First-principles data

* single Ru atom adsorbed on Cu(110) at a biaxial strain of −1.5%: DFT-PBEsol (remark: the same calculation in r2SCAN+rVV10 missed its lab check on metal adatoms) adsorption energy from the free atom (negative if bound) -5.121 eV
* H2PO4⁻-induced splitting of Ti(OH)3-OTi(OH)3 (TiO2 model cluster) at its Ti–O bond under aqueous conditions, 3 additional explicit water molecules, 1 M etchant, alternative to the lowest pathway found, incoming group binds to the metal first: ωB97M-V/SMD//B3LYP-D4 (remark: this method missed its lab check; the metal has fewer neighbors than in many solids, so may react far more easily than its film; the metal may hold too few waters; ωB97M-V's barriers on metals are below measured ones; forms with a further bridge, which can be much lower, were left out) Gibbs energy barrier at 25 °C (largest rise from the reactants or any minimum reached first) 62.1 kJ/mol
* native oxide of Co metal (wurtzite CoO(0001) model, 5.7 bridging OH groups per nm²), reaction O-H* + Ru(dmbd)(CO)3 → O-Ru(CO)3(dmbd·H)* (Ru(dmbd)(CO)3 = tricarbonyl(2,3-dimethylbutadiene)ruthenium), A = 1.40 nm² per cell: rev-vdW-DF2//r2SCAN+rVV10 (remark: r2SCAN+rVV10 missed its lab check on barriers; a lower path may exist; this method nearly closes the oxide's gap) activation barrier (from the adsorbed state) 1.60 eV, transition-state energy (relative to the separated reactants) 1.10 eV
* silicon (100)-(2×1) with a single hydrogen on each dimer atom, etch step (*Si)2SiCl2 + Cl2(g) → (*Si)SiCl3 + *SiCl (Cl2 breaking the Si-Si back bond; once the site has reacted with 1 HCl), surface area of 1.18 nm² per cell: r2SCAN+rVV10 zero-point correction to the adsorption energy before reaction 0.02 eV, zero-point correction to the reaction energy (from the separated reactants to the product) 0.04 eV
* amorphous ternary oxide containing indium and gallium in a mole ratio of 1 to 1, In atom (bonded to 6 O; 3.08 Å from the defect) at interstitial H (charge +1; as a hydroxyl; nearest metals Ga at 2.4 Å, In at 2.7 Å, Ga at 3.0 Å, Ga at 3.0 Å and In at 3.1 Å): DFT-r2SCAN (remark: such values missed their lab check, which had only other elements; a learned potential made the glass) quadrupole coupling C_Q of ¹¹⁵In 175 MHz, field-gradient asymmetry η 0.89
* surface-bound CH3O on the (111) facet of rhodium, in-plane cell area 1.01 nm²: rev-vdW-DF2 (remark: at best metastable in rev-vdW-DF2) work function (11.9 per nm²) 3.92 eV, mean Bader charge per adsorbate (11.9 per nm²) -0.42 e
* single Sn atom on unsupported 1H-phase WS2 monolayer with one W atom removed: rev-vdW-DF2 on r2SCAN+rVV10 geometries (remark: the same calculation in r2SCAN+rVV10 missed its lab check) binding energy (at its deepest site, against the free atom, positive if bound) 4.43 eV, energy relative to the free atom (at the transition state for passing through) -2.71 eV, energy relative to an adatom on the pristine sheet (at its deepest site) -3.40 eV, energy relative to an adatom on the pristine sheet (at the transition state for passing through) -1.68 eV
* NH3 binding to [Co(H2O)6]²⁺ in water (giving [Co(NH3)(H2O)5]²⁺ + H2O): r2SCAN-D4/SMD//B3LYP-D4 with 12 explicit outer waters (remark: the same calculation in ωB97M-V/SMD missed its lab check; the method's mean absolute error on like measurements is 1.9 log units) log10 of the binding constant at 25 °C 5.1
* breaking of the Si–H bond in SiH3-H by aqueous OH⁻, 3 extra explicit H2O, [etchant] = 1 M, associative pathway: ωB97M-V/C-PCM//B3LYP-D4 (remark: this method missed its lab check) Gibbs energy of the reactant complex relative to the separated reactants (25 °C) 32.6 kJ/mol, Gibbs energy of the first transition state relative to the separated reactants (Si-O forms, 25 °C) 46.1 kJ/mol, Gibbs energy of the first intermediate relative to the separated reactants (adduct, 25 °C) 28.1 kJ/mol, Gibbs energy of the second transition state relative to the separated reactants (Si-H breaks, 25 °C) 63.8 kJ/mol, Gibbs energy of the second intermediate relative to the separated reactants (with the bond broken and a new group on the center, 25 °C) 40.8 kJ/mol, Gibbs energy of the third transition state relative to the separated reactants (H transfer, 25 °C) 46.2 kJ/mol
* amorphous In-Ga-Zn oxide (In:Ga:Zn = 4:1:1), O atom (bonded to 3 In; 2.96 Å from the defect) at an O vacancy holding two H (charge 0; as two H on metals; the missing O was bonded to 3 In and 1 Zn; nearest metals In at 2.1 Å, In at 2.1 Å, In at 2.1 Å, In at 3.3 Å and In at 3.8 Å): LAK on r2SCAN geometries (remark: such values missed their lab check; a learned potential made the glass; includes a lasting rearrangement of the glass) quadrupole coupling C_Q of ¹⁷O 3.98 MHz
* aqueous reaction H2SO4 + Ga(OH)2(NHGa(OH)2(H2O))(H2O) → S(O)2(OH)(OGa(OH)2(H2O)) + Ga(OH)2(NH2)(H2O), solutes in molecular (undissociated) form, 1 M in pure water, implicit solvation only: PBE0-D3(BJ)/SMD//B3LYP-D4 (remark: checked against only a few measurements) Gibbs energy of reaction at 25 °C -64.2 kJ/mol
* GaInO4Zn (P2/m), complex of an In vacancy and a H interstitial defect, cation-ordered supercell, global-minimum configuration found per charge state: DFT-HSE06 (remark: the supercell may bias an open shell's anisotropy; not checked against measurements) transition level above the valence band top at a hydrostatic volume change of -1.5% (-1/-2) 1.258 eV, transition level above the valence band top at a hydrostatic volume change of +1.5% (-1/-2) 1.291 eV, transition level above the valence band top at -2% biaxial strain in the (001) plane (-1/-2) 1.334 eV, transition level above the valence band top at +2% biaxial strain in the (001) plane (-1/-2) 1.206 eV, transition level above the valence band top at -1% strain under uniaxial stress along [100] (-1/-2) 1.287 eV, transition level above the valence band top at +1% strain under uniaxial stress along [100] (-1/-2) 1.260 eV